1. orthorhombic BAlNAs [Pmc2_1, no. 26], in the BAlNP lattice: MACE-MPA-0 (machine-learned potential) shear modulus (Hill average) 39.86 GPa, Young's modulus (Hill average) 109.8 GPa, Poisson's ratio (Hill average) 0.377, longitudinal speed of sound in a polycrystal 6.792 km/s, transverse speed of sound in a polycrystal 3.014 km/s, elastic Debye temperature 442.5 K